## tetragonal CaAu$_{4}$In$_{2}$ in I4/mmm, (100)-plane biaxial strain: -3%, cell clamped out of plane
r2SCAN results
density of states within about 0.2 eV of the Fermi energy: 0.272 states/eV per atom
strain-induced change in total energy: 25.88 meV per atom
average in-plane normal stress (+ tensile, − compressive): -7.262 GPa

## Sc4Sb3Se in Cmmm, -0.5% biaxial strain in the (001) plane
r2SCAN results
density of states within about 0.2 eV of the Fermi energy: 0.294 states/eV per atom
strain-induced change in total energy: 0.613 meV per atom
average in-plane normal stress (+ tensile, − compressive): -0.730 GPa